Computed values

Within ωB97M-V/C-PCM//B3LYP-D4, Al–O bond cleavage in Al(OH)2(H2O)-OAl(OH)2(H2O) (a cluster model of Al2O3) by HBr in aqueous solution (direct mechanism with no adduct intermediate, 3 additional explicit waters, preformed etchant complex at 1 mol/L) (remark: this method missed its lab check; includes the metal's uptake of water; the metal may hold too few waters; forms with a further bridge, which can be much lower, were left out) is found to have a G_rel of the reactant complex (RC) at 25 °C, with the infinitely separated reactants set to zero of -67.6 kJ/mol and a Gibbs free energy of the product complex relative to the separated reactants at 25 °C of -36.4 kJ/mol.
Within transition-state theory with Eckart tunneling on r²SCAN-D4//ωB97X-D3(BJ), the gas-phase abstraction MoH2(EtCp)2 + OH → MoH2(cyclo[C(CHCH3)CHCHCHCH])(EtCp) + H2O (remark: not checked against measurements; overstated, as the saddle lies below the reactants) is found to have a log₁₀ of the second-order rate constant (cm³ molecule⁻¹ s⁻¹) in the infinite-pressure limit at 100 °C of -9.3, a log₁₀ of the second-order rate constant (cm³ molecule⁻¹ s⁻¹) in the infinite-pressure limit at 200 °C of -9.2, a log₁₀ of the second-order rate constant (cm³ molecule⁻¹ s⁻¹) in the infinite-pressure limit at 300 °C of -9.2 and a log₁₀ of the second-order rate constant (cm³ molecule⁻¹ s⁻¹) in the infinite-pressure limit at 400 °C of -9.1.
Within ωB97M-V//r²SCAN+rVV10, Ru(EtCp)2 adsorbed on bare GaAs(110) (molecularly adsorbed at 0.74 per nm²) (remark: the same calculation in r2SCAN+rVV10 missed its lab check) is found to have an E_slab+ads − E_slab − E_ads,free of -1.01 eV.
An In atom (bonded to 6 O; 3.95 Å from the defect) at interstitial H (charge -1; as H on metal; nearest metals Zn at 1.6 Å, Zn at 1.7 Å, Zn at 2.0 Å, Zn at 2.6 Å and Zn at 3.4 Å) in non-crystalline In-Zn oxide of metal composition In:Zn = 1:3 was studied in HSE06 on r²SCAN geometries (remark: such values missed their lab check, which had only other elements; a learned potential made the glass; usually not the lowest form at this charge), where its ¹¹⁵In quadrupole coupling C_Q (eQV_zz/h) equals -171 MHz.
Within HSE06, the Ga-La pair (GaAl–LaAl) in sapphire (Al2O3) (charge-state-specific ground-state geometry) (remark: not checked against measurements) is found to have a hydrostatic strain-induced shift in formation energy for charge state q = -2 at ΔV/V = -1.5%, with E_F at the valence band maximum of 780 meV, a hydrostatic strain-induced shift in formation energy for charge state q = -2 at ΔV/V = +1.5%, with E_F at the valence band maximum of -770 meV, a formation energy at +2% (001) biaxial strain relative to the unstrained crystal, charge state -2, Fermi level at the valence band maximum of -2458 meV, an E_form(ε = -1%) − E_form(ε = 0), uniaxial σ ∥ [100], q = -2, E_F = E_V, lowest-energy orientation of 280 meV and an E_form(ε = +1%) − E_form(ε = 0), uniaxial σ ∥ [100], q = -2, E_F = E_V, lowest-energy orientation of -497 meV.
Within LDA, phosphorus-doped, titanium-deficient rutile TiO2 (4 P_Ti and 1 Ti vacancy per 12-formula-unit supercell) (lowest-energy configuration in the search, zero-stress geometry, symmetry C2, a ≤ b along the parent rutile axes) (remark: not checked against measurements; the rutile cell is partly reconstructed) is found to have a cell length a of 4.507 Å, a length of lattice vector b of 4.521 Å, a unit-cell edge length c of 3.342 Å, a volume per formula unit of 33.03 Å^3 and a largest absolute difference between a cell angle and 90° of 14.1 deg.
Ba on the Zr site (BaZr) in ordered Hf0.5Zr0.5O2 (space group P-1, no. 2) (chemically ordered alloy) was studied in r2SCAN, where its barium Bader net charge at a total defect charge of +4 equals 1.60 e, its barium Bader net charge at a total defect charge of 0 equals 1.56 e and its barium Bader net charge at a total defect charge of -2 equals 1.52 e.
An O atom (bonded to 3 Al at 1.78 to 1.83 Å; 2.5 Å from the defect's centre; 0.6 Å into the amorphous Al2O3 from the interface) at interstitial H (charge -1; 1.4 Å into the amorphous SiO2 from the interface) in a stack of amorphous Al2O3 film on amorphous SiO2 was studied in r²SCAN ΔSCF on HSE06 geometries (remark: atoms' shifts narrowly missed their lab check; one small model of the interface), where its ΔBE (O 1s, same atom, with defect minus without) equals -0.92 eV.
Within r²SCAN with a full core hole, an O atom (neighbours Ga at 1.82 Å (which has 4 O), In at 2.13 Å (6 O), In at 2.19 Å (6 O); 3.36 Å from the defect) at an O vacancy (charge +2; the missing O was bonded to 1 In and 2 Ga; nearest metals In at 2.3 Å, Ga at 2.3 Å, Ga at 2.4 Å, In at 2.9 Å and In at 3.4 Å) in amorphous 3:2:1 indium-gallium-zinc oxide (1 eV line broadening, absolute energy scale set by the measured peak of ZnO) (remark: not checked against measurements; a learned potential made the glass; includes a lasting rearrangement of the glass) is found to have an O K-edge absorption cross section at the 1st of 5 peaks of 0.99 Mb, a σ_peak (O K-edge, 2nd of 5 peaks) of 0.97 Mb, an O K-edge XANES peak cross-section (peak 3 of 5) of 0.79 Mb, an O K-edge XAS peak cross-section (peak 4 of 5) of 0.41 Mb and an O K-edge XAS peak cross-section (peak 5 of 5) of 0.36 Mb.
An Al atom (bonded to N, and to 3 Ru of the surface) of intact adsorbed AlH3(NMe3) on adsorbate-free Ru(0001) (adsorbate coverage of 0.99 per nm²) was studied in r²SCAN ΔSCF on r²SCAN+rVV10 geometries (remark: its lab check passed, but had no case like this; its calibration, in a metal, may not carry over), where its E_B(Al 2p3/2) (E_F = 0, calibrated to one experimental line) equals 73.25 eV.
A Cl atom (in Cl2OW; bonded to W, and to Si and Co of the surface) of reacted WOCl4 (split into Cl2OW (on Co and Si), Cl (on Si) and Cl (on Co and Si)) on CoSi2(111) (bare, Si-Co-Si termination) (adsorbate coverage of 0.91 per nm²) was studied in RPBE ΔSCF on r²SCAN+rVV10 geometries (remark: not checked against measurements; other products may be lower), where its Cl 2p3/2 binding energy shift relative to Cl bonded to W in gas-phase WOCl4 (work function of the adsorbate-free surface added) equals -1.69 eV.
Within HSE06 on r²SCAN geometries, a Ga atom (bonded to 4 O; 2.63 Å from the defect) at an O vacancy holding two H (charge +2; as one H on metal and a hydroxyl; the missing O was bonded to 4 Zn; nearest metals Zn at 1.8 Å, Zn at 1.9 Å, Zn at 2.1 Å, Zn at 2.4 Å and Zn at 3.4 Å) in non-crystalline Ga-Zn oxide of metal composition Ga:Zn = 1:2 (remark: such values missed their lab check; a learned potential made the glass) is found to have a ⁷¹Ga NMR quadrupolar coupling parameter C_Q of 13.6 MHz.
Within r2SCAN, Hg on the Ti site (HgTi) in rutile TiO2 (space group P42/mnm, no. 136) (total spin moment of 1 μB in the +1 charge state and 0 μB in the 0 charge state) (remark: one charge is never the lowest (negative U); depends on the cell's size; this method missed its lab check) is found to have an E(+/0) - E_VBM of 0.36 eV and an E_CBM - E(+/0) of 1.86 eV.
Within optB88-vdW//rev-vdW-DF2, Mo(C6H6)2(a) → Mo(C6H6)(a) + C6H6(a) on Mo(321) precovered with 6.6 × 10¹⁴ CO/cm² (slab cell with a surface area of 1.67 nm²) (remark: the same calculation in rev-vdW-DF2 missed its lab check on clean surfaces' barriers; the saddle has no imaginary mode on a rigid slab; a lower path may have been missed) is found to have a transition-state level on the energy profile, with the gas-phase reactant as zero of -2.73 eV.
Within HSE06, a Si dangling bond (backed by two Si and one O) near the interface of HfSiO4 on Si(001) (0.7 Å into the Si from interface 1, the upper (001) face of Si against HfSiO4, total charge 0, reaction: Si• + H2O → Si-OH + H) (remark: one path at one site in one model; the released atom ends up bonded, not free; more than one step, with one saddle converged; not checked against measurements) is found to have an energy of the transition state with respect to the neutral dangling bond plus free H2O of 0.46 eV.
Within r²SCAN ΔSCF on r²SCAN+rVV10 geometries, an F atom (bonded to C; one of 6 alike) of intact adsorbed hexafluorobutadiene on bare Si0.5Ge0.5(100) slab with surface dimers buckled in a p(2 × 2) pattern (adsorbate coverage of 0.82 per nm²) (remark: its lab check passed, but had no case like this; one random arrangement of the alloy) is found to have a F 1s core-level binding energy (CLBE, from the surface's pre-adsorption vacuum level, aligned to one measured peak) of 691.28 eV.
Within rev-vdW-DF2 with HSE06 band edges, a Li interstitial (Li_i) in rhombohedral BaTiO3 (μ_i = μ_i(pure element) for every species) (remark: a lower state may be missing; not checked against measurements) is found to have a defect formation enthalpy with the Fermi energy at midgap of -0.44 eV and a most stable charge state with the Fermi level at midgap of 1 e.
Within HSE06, interstitial Si in InAlP2 (space group P-4m2) is found to have a nearest-neighbour Si–P distance, charge state +3 of 2.30 Å, a nearest-neighbour Si–P distance, charge state +2 of 2.35 Å, a nearest-neighbour Si–P distance, charge state 0 of 2.26 Å, a nearest-neighbour Si–P distance, charge state -1 of 2.25 Å and a nearest-neighbour Si–P distance, charge state -2 of 2.26 Å.
the gas-phase dissociative electron attachment e⁻ + SeH(NHtBu) → Se(NHtBu) + H⁻ was studied in CCSD(T)//ωB97X-D3(BJ) (remark: not checked against measurements), where its thermodynamic threshold energy at 0 K equals 2.04 eV.
Within PW6B95-D3(BJ) on a saddle from the learned potential OrbMol-v2, the gas-phase oxidative addition Ir(EtCp)(CO) + Si2H6 → Ir(EtCp)(SiH3)2(CO) (remark: not checked against measurements; DFT didn't confirm this saddle; strong spin-orbit coupling is left out) is found to have a transition-state electronic energy relative to the separated reactants, triplet path of -27.7 kJ/mol.
An O atom (bonded to 5 In; 2.77 Å from the defect) at interstitial H (charge -1; as H on metal; nearest metals In at 1.8 Å, In at 2.0 Å, In at 2.9 Å, In at 3.1 Å and In at 3.1 Å) in amorphous-phase In2O3 was studied in HSE06 on r²SCAN geometries (remark: such values missed their lab check; a learned potential made the glass; usually not the lowest form at this charge; includes a lasting rearrangement of the glass; the sign means little, as η is near 1), where its oxygen-17 quadrupolar coupling C_Q equals -1.20 MHz.
Within r²SCAN on r²SCAN+rVV10 geometries, the reaction Ge-S + H2S → Ge-SH + H-S of one molecule with one Ge-S bond in vitreous GeS2 (one site chosen for a low-lying TS, d(Ge–S) = 2.14 Å, ∠Ge–S–Ge = 100°, 3 S on the attacked Ge, 2 Ge on the leaving S) (remark: the same calculation in r2SCAN+rVV10 missed its lab check on reaction energies; a learned potential made the glass; the attacked bond doesn't fully break) is found to have an overall reaction energy from the free gas molecule and guest-free glass to the product (negative if downhill) of -0.61 eV.
Within r2SCAN, (Ba, W) co-doped monoclinic ZrO2 (P21/c) with 3.12% Ba and 3.12% W on the cation sites (σ = 0, single SQS configuration, Zr30BaWO64) (remark: not checked against measurements) is found to have a short lattice constant of the pseudocubic cell of 5.175 Å, an intermediate-length cell edge in the pseudocubic setting of 5.248 Å and a longest pseudocubic lattice parameter of 5.324 Å.
The band of the bend of OH bonded to two Hf (the 3rd highest in wavenumber of 4 such; one mode per cell) at the reacting site after the step (O)2HfCl2* + H2O → (O)2HfCl(OH)* + HCl (earlier: HfCl4 binds at O-H and loses Cl as HCl, then the grafted group loses Cl as HCl to another O-H) on hydroxylated monoclinic HfO2(-111) with terminal and bridging OH densities of 2.3 and 2.3 nm⁻² respectively (1.3 nm² per periodic cell) was studied in r²SCAN+rVV10 (remark: such values missed their lab check in r2SCAN+rVV10; the product may have lower forms), where its harmonic vibrational frequency equals 787 cm^-1 and its harmonic wavenumber after deuteration (H → D) equals 561 cm^-1.
a V_O–2H complex near the interface of SiO2 on the polar GaN faces (1.4 Å inside the a-SiO2 layer, measured from interface 2 with the N-face (000-1) of GaN) was studied in r2SCAN (remark: one site in one model; not checked against measurements), where its binding energy of 2 H relative to free atoms (positive = bound), in charge state +1 before and after equals 5.43 eV, its binding energy of 2 H relative to free atoms (positive = bound), in charge state 0 before and after equals 4.86 eV and its binding energy relative to 2 free H atoms (positive if bound), Fermi level at the CBM of GaN equals 4.86 eV.
N substituting for O near the interface of Al2SiO5 on GaN(0001) (z = 0.8 Å into the a-Al2SiO5 from interface 1, GaN Ga face (0001) against amorphous Al2SiO5, coordinated by 2 Al and 1 Ga) was studied in TASK (remark: one site in one model; shallow levels aren't counted), where its equilibrium charge state with E_F = E_VBM of GaN equals 2 e and its favored charge state under n-type-limit conditions, E_F = E_C of GaN equals -1 e.
Within vdW-DF2, ZrCl4(ads) on clean Re(0001) (molecularly adsorbed at 0.95 per nm²) (remark: the same calculation in r2SCAN+rVV10 missed its lab check) is found to have an E_slab+ads − E_slab − E_ads,free of -1.12 eV.
Within PBEsol, Mo_i migration in ZrSiO4 (space group I41/amd, no. 141) (path: the lowest for long-range travel along one line, charge +2) (remark: the supercell may bias an open shell's anisotropy; not checked against measurements) is found to have a lowest principal component of the activation elastic dipole tensor, transition state minus the orientation average of the ground state (positive if the crystal expands) of -4.2 eV, a second-largest eigenvalue of the migration dipole tensor P_sad − ⟨P_gs⟩, ground state averaged over its orientations, positive sign for dilation of 3.2 eV and a largest principal value of the saddle-point elastic dipole tensor relative to the orientationally averaged ground-state dipole tensor (positive for lattice expansion) of 8.1 eV.
The As-Cl pair (AsSi–ClC) in 4H-SiC (on the hexagonal C and hexagonal Si sites, magnetic moment 0 μB in the +2 charge state and 1 μB in the +1 state, metastable configuration at charge +2) was studied in r2SCAN (remark: depends on the cell's size; such values missed their lab check), where its emission FWHM at 0 K for hole capture in charge state +1 equals 0.47 eV.
Within rev-vdW-DF2//r²SCAN+rVV10, the reaction Fe* + 2 Cl* + 2 CH3CN(g) → Fe vacancy + FeCl2(CH3CN)2(g) at a top Fe atom (originally bonded to 5 Cl) on (10-14) facet of FeCl2 (1.50 nm² slab cell) (remark: not checked against measurements; includes a rearrangement of the surface; its electronic state is in doubt; the vacancy's form may be peculiar to r2SCAN+rVV10) is found to have an overall reaction energy, normalized per atom removed of -0.27 eV.
thermal ALD of Ni2Al3 on Al-terminated Ni2Al3(10-11) from Ni(Me-amd)2, then AlCl3, then H2 (doses: 10 Pa for 2 s then 100 Pa for 10 s then 100 Pa for 10 s, with 5 s purges, Me-amd: N,N'-dimethylacetamidinate) was studied in a mean-field microkinetic model on optB88-vdW//rev-vdW-DF2 (worse than guessing on published processes) (remark: this model missed its lab check; growth from the precursor alone may be false; the precursor already loosens a ligand as it lands; the model has no sink for the precursor's carbon, so any that stays limits growth; saturation is unsure, as dense layers rebuild the surface; no growth of Ni2Al3, with solid C favoured; that may be false, as this functional puts deposition too far uphill), where its net Al loading per cycle at T = 100 °C equals 0.00 atoms/nm², its net Ni loading per cycle at T = 100 °C equals 0.023 atoms/nm², its net Al loading per cycle at T = 200 °C equals 0.00 atoms/nm² and its net Ni loading per cycle at T = 200 °C equals 0.011 atoms/nm².
The band of the N-C stretch of CH3 bonded to N (mixed with the N-C stretch of CH2 bonded to C and N; rock of CH3 bonded to C; the highest in wavenumber of 3 such; one mode per cell) at the reacting site after the step Hf(NEtMe)4 → Hf(NEtMe)3* + NEtMe* on p(2×2) asymmetric-dimer phase of bare Ge(100) (1.3 nm² per periodic cell) was studied in r²SCAN+rVV10 (remark: the product may have lower forms), where its harmonic vibrational frequency equals 1207 cm^-1.